Calculated properties

1. ZnICl (Cmmm): r2SCAN+rVV10 density of states effective mass for electrons 0.34 m_e, effective density of states in the conduction band at 300 K 4.9e+18 cm⁻³, energy separation to the next conduction band 0.75 eV, effective mass of holes 1.7 m_e, m_h* (DOS) 3.9 m_e, effective valence band density of states (300 K) 1.9e+20 cm⁻³
2. MnNbF6 (P-1): r2SCAN+U density of states effective mass for electrons 23 m_e, effective density of states in the conduction band at 300 K 2.8e+21 cm⁻³, ΔE to next CB (same spin) 0.01 eV, effective mass of holes 26 m_e, m_h* (DOS) 14 m_e, effective valence band density of states (300 K) 1.3e+21 cm⁻³
3. C12H10Cl2NNaO5 (P-1): r2SCAN+rVV10 density of states effective mass for electrons 5.8 m_e, effective density of states in the conduction band at 300 K 3.5e+20 cm⁻³, energy separation to the next conduction band 0.18 eV, effective mass of holes 5.1 m_e, m_h* (DOS) 4.7 m_e, effective valence band density of states (300 K) 2.6e+20 cm⁻³
4. Cs2PaI2Cl4 (I4/mmm): r2SCAN+rVV10 density of states effective mass for electrons 8.6 m_e, effective density of states in the conduction band at 300 K 6.4e+20 cm⁻³, ΔE to next CB (same spin) 0.01 eV, spin splitting between the conduction band edges 0.47 eV, m_h* (DOS) 22 m_e, effective valence band density of states (300 K) 2.6e+21 cm⁻³
5. Ba2Fe3HP6O22 (P-1): r2SCAN+U density of states effective mass for electrons 19 m_e, effective density of states in the conduction band at 300 K 2.1e+21 cm⁻³, ΔE to next CB (same spin) 0.00 eV, effective mass of holes 15 m_e, m_h* (DOS) 7.2 m_e, effective valence band density of states (300 K) 4.9e+20 cm⁻³
6. CrSeBr (P3m1): r2SCAN+rVV10 density of states effective mass for electrons 2.7 m_e, effective density of states in the conduction band at 300 K 1.1e+20 cm⁻³, ΔE to next CB (same spin) 0.02 eV, spin splitting between the conduction band edges 0.74 eV, effective mass of holes 1.6 m_e, m_h* (DOS) 2.4 m_e
7. C16H18CdN12O2S2 (P-1): r2SCAN+rVV10 density of states effective mass for electrons 12 m_e, effective density of states in the conduction band at 300 K 1.1e+21 cm⁻³, energy separation to the next conduction band 0.02 eV, effective mass of holes 28 m_e, m_h* (DOS) 13 m_e, effective valence band density of states (300 K) 1.2e+21 cm⁻³
8. K3HoBi2Se6 (C2/m): r2SCAN+rVV10 density of states effective mass for electrons 0.91 m_e, effective density of states in the conduction band at 300 K 2.2e+19 cm⁻³, energy separation to the next conduction band 0.86 eV, effective mass of holes 0.85 m_e, m_h* (DOS) 5.6 m_e, effective valence band density of states (300 K) 3.3e+20 cm⁻³
9. C8H6O5Pb (P21/c): r2SCAN+rVV10 density of states effective mass for electrons 3.6 m_e, effective density of states in the conduction band at 300 K 1.7e+20 cm⁻³, energy separation to the next conduction band 0.00 eV, effective mass of holes 17 m_e, m_h* (DOS) 15 m_e, effective valence band density of states (300 K) 1.4e+21 cm⁻³
10. NaCuPuS3 (Cmcm): r²SCAN density of states effective mass for electrons 6.9 m_e, effective density of states in the conduction band at 300 K 4.5e+20 cm⁻³, ΔE to next CB (same spin) 0.00 eV, spin splitting between the conduction band edges 1.31 eV, effective mass of holes 2.6 m_e, m_h* (DOS) 2.3 m_e
11. CuMoO4-III (P-1): r²SCAN density of states effective mass for electrons 7.4 m_e, effective density of states in the conduction band at 300 K 5e+20 cm⁻³, ΔE to next CB (same spin) 0.02 eV, effective mass of holes 3.6 m_e, m_h* (DOS) 5.9 m_e, effective valence band density of states (300 K) 3.6e+20 cm⁻³
12. CsK2Mg2F7 (I4/mmm): r²SCAN density of states effective mass for electrons 0.59 m_e, effective density of states in the conduction band at 300 K 1.2e+19 cm⁻³, energy separation to the next conduction band 1.68 eV, effective mass of holes 2.4 m_e, m_h* (DOS) 8.0 m_e, effective valence band density of states (300 K) 5.7e+20 cm⁻³